TaW$_3$Se$_5$Te$_3$ (P3m1) was studied in r²SCAN+rVV10, where its density of states within about 0.4 eV of the Fermi energy equals 0.239 states/eV per atom. Within HSE06 hybrid DFT, a neutral As-on-Gd antisite in GdZnAsO (P4/nmm) (32-atom cell, from the pure elements) (remark: doubtful: it includes the strain energy of another functional's geometry) is found to have a defect formation energy of 6.47 eV.